DFT results

crystal & case & functional & remark & result \\
\hline
H diffusion in bulk hcp Ru & - & PBEsol & the same calculation in r2SCAN missed its lab check & diffusion activation energy Q, including any defect formation 0.58 eV \\
SiBr2⁻ + I dissociation channel of electron attachment to an isolated SiBr2I molecule & - & CCSD(T)//ωB97X-D3(BJ) & not checked against measurements & thermochemical onset at 0 K -0.10 eV \\
single Cu atom on free-standing monolayer 1H-MoS2 doped with O at both S sites of one column & - & HSE06+rVV10 on r2SCAN+rVV10 geometries & the same calculation in r2SCAN+rVV10 missed its lab check & E_TS − E_free atom for penetration through the sheet 2.49 eV; energy difference between the penetration transition state and an adatom on the pristine sheet, positive if the transition state is higher 3.86 eV \\
Mn impurity at the bcc Mo Σ5 (210)[001] symmetric tilt GB & substituting for Mo, 1.13 solute atoms per nm² & r²SCAN & the functionals differ on the solute's moment & magnetic moment at the Mn solute site 2.56 μB \\
gas-phase oxidative addition of CH3CH2I to RhCl(PF3) to form Rh(C2H5)ClI(PF3) & - & transition-state theory with Eckart tunneling on ωB97M-V//ωB97X-D3(BJ) & this method missed its lab check on rates; needs a change of spin, so may be far slower; overstated, as the saddle lies below the reactants; may be far slower at low pressure; backside and radical paths weren't searched & log10(k_∞/cm³ molecule⁻¹ s⁻¹) at 100 °C on the singlet surface -11.6; log10(k_∞/cm³ molecule⁻¹ s⁻¹) at 200 °C on the singlet surface -12.5; log10(k_∞/cm³ molecule⁻¹ s⁻¹) at 300 °C on the singlet surface -13.1; log10(k_∞/cm³ molecule⁻¹ s⁻¹) at 400 °C on the singlet surface -13.4 \\
gas-phase abstraction Pt(CH3)2(cod) + H → Pt(CH2)(CH3)(cod) + H2 & cod: 1,5-cyclooctadiene & r2SCAN-D4//ωB97X-D3(BJ) & the same calculation in ωB97M-V missed its lab check on activation energies & doublet TS enthalpy relative to isolated reactants (T = 298 K) -7.2 kJ mol⁻¹ \\
sapphire (Al2O3) & C_Al–N_O pair, charge -2, C1 symmetry & r²SCAN & - & C-N bond distance at the defect site 1.218 Å; total spin magnetic moment 0 μB \\
one In atom on suspended single-layer 1H-MoS2 with a pair of neighbouring V_S in the upper face & - & HSE06+rVV10 on r2SCAN+rVV10 geometries & the same calculation in r2SCAN+rVV10 missed its lab check & E_ads at the most favorable site, referenced to the isolated atom, positive for binding 2.84 eV; E_TS − E_free atom for penetration through the sheet 1.86 eV; energy of the most strongly bound site measured from the adatom state on the pristine sheet -1.35 eV; energy difference between the penetration transition state and an adatom on the pristine sheet, positive if the transition state is higher 3.35 eV \\